Simulation summary

[RPA@r2SCAN] Zr2Ti2C3 (C2/m): ΔEf = -0.89 eV per atom
[HSE06] Ag2GeO3 (Imm2) (remark: doubtful: it relaxed to a cell whose proportions differ from the given one's by over 8%): V/N = 15.1 Å³ per atom
[r2SCAN+rVV10] C5H5N3Te (P-1) (remark: doubtful): mh* (harmonic average over directions) = 2.202 m0
[r2SCAN] TiTa7 (P4/mmm), +2% uniaxial strain along [001]: a = 4.640 Å, unit-cell parameter c = 6.711 Å, density = 15.11 g/cm³, average nearest-neighbor distance = 2.859 Å, minimum distance from Ti to its nearest neighbors = 2.871 Å, distance from titanium to the furthest atom in its first coordination sphere = 2.871 Å